DFT results

Crystal; System; Theory; Remark; Lower end of the estimated range of log10 of the TiN(100) versus SiO₂ uptake-rate ratio at 250 °C; log10 of the TiN(100)/SiO₂ uptake rate ratio, upper limit, at 250 °C
adsorbate-free TiN(100) paired with non-crystalline SiO₂ bearing 4.1 OH per square nanometre; "initial uptake of (2,4-dimethylpentadienyl)(ethylcyclopentadienyl)ruthenium after the inhibitor (dimethylamino)trimethylsilane (100 Pa; a layer with a one-molecule gap in each cell wherever it stays), p_precursor = 10 Pa"; transition-state theory on optB88-vdW//r2SCAN+rVV10 (no better than guessing on published processes); "r2SCAN+rVV10 missed its lab check on sticking probabilities; first steps on ideal surfaces, not a film's selectivity; one patch of a glass that a learned potential made; the limits are for a further step that takes 1 s or no time; the slab has a lower form; this approach missed its lab check on selectivity; uptake on SiO2 is rough; uptake on TiN(100) may be too high"; 6.7; 8.5